| crystal | case | functional | remark | result |
|---|---|---|---|---|
| gaseous Ta(NMe2)2⁺ | singlet, cation of: bis(dimethylamido)tantalum | r2SCAN-D4//ωB97X-D3(BJ) | a ground state's spin is unsure | triplet energy relative to the singlet (without ZPE) -0.04 eV |
| peroxide O-O dimer (self-trapped holes, defect charge +2) in amorphous In-Zn-O (1:3 In:Zn) | - | DD-PBE0 | a learned potential made the glass; not checked against measurements, and a related check on crystals missed | inter-site SD of the +2/0 charge transition level (CTL) for sites at the top of the VB 0.25 eV; standard deviation σ of the height of the (+2/0) defect transition level above the valence band edge, over sites at the VB top 0.21 eV |